BiSnCsI6 (space group P-31c) by r2SCAN -> average electron effective mass 0.66 mₑ
VZnO3 (space group Cmcm) by HSE06 (remark: doubtful) -> average electron effective mass 1.72 mₑ
Ga3Al5P4As4 (space group Cm) by HSE06 -> average electron effective mass 0.25 mₑ
Sn2Ge2S3Se5 (space group Pm) by LDA (remark: doubtful: the gap is so narrow that the bands may be inverted) -> average electron effective mass 0.46 mₑ
Ag2SiSTe2 (space group Cmc2_1) by PBEsol -> average electron effective mass 0.11 mₑ
Mg3Zn5CdSe9 (space group P31m) by r2SCAN -> average electron effective mass 0.14 mₑ
ordered In0.875Ga0.125Se (space group Cm), free-standing 2D crystal, 2L by N12 -> average electron effective mass 0.16 mₑ
B2NP (space group P-4m2) by PBEsol (remark: doubtful) -> average electron effective mass 0.31 mₑ
Hg2CdSnSe4 (space group I-42m) by HLE16 -> average electron effective mass 0.38 mₑ
Na3H2I (space group Immm) by LDA -> average electron effective mass 0.46 mₑ
AuN2Te (space group P-1) by HSE06+D3(BJ) (remark: doubtful) -> average electron effective mass 0.70 mₑ
In2AlCu3Se6 (space group C2) by r²SCAN+D3(BJ) -> average electron effective mass 0.17 mₑ
Sn2Ge2SeS5 (space group P21) by rev-vdW-DF2 -> average electron effective mass 0.85 mₑ
HfSi3O8 (space group Immm) by PBEsol -> average electron effective mass 0.80 mₑ
Zn2SnCdTe4 (space group I-4) by PBEsol -> average electron effective mass 0.23 mₑ
SnSi3Se8 (space group C2) by GLLB-SC (remark: doubtful) -> average electron effective mass 0.46 mₑ
Na2Te2AsPO10 (space group P1) by r²SCAN-L -> average electron effective mass 1.47 mₑ
ZnS2C2O6F6 (space group R-3) by HSE06+D3 -> average electron effective mass 1.62 mₑ
GeS2 (space group P4_2/nmc) by r²SCAN+D3(BJ) -> average electron effective mass 0.24 mₑ
P2Se3 (space group P2_1/c) by r²SCAN+D3(BJ) -> average electron effective mass 0.97 mₑ
Bi4Te3SeS2 (space group Cm) by r²SCAN+D3(BJ) -> average electron effective mass 0.13 mₑ
SnGeO3 (space group P2_1/c) by HSEsol+SOC -> average electron effective mass 0.57 mₑ
SnPb4S5 (space group I4/m) by r²SCAN+rVV10 (remark: doubtful: the gap is so narrow that the bands may be inverted) -> average electron effective mass 0.13 mₑ
Na4AlGaF10 (space group C2/m) by r2SCAN -> average electron effective mass 0.60 mₑ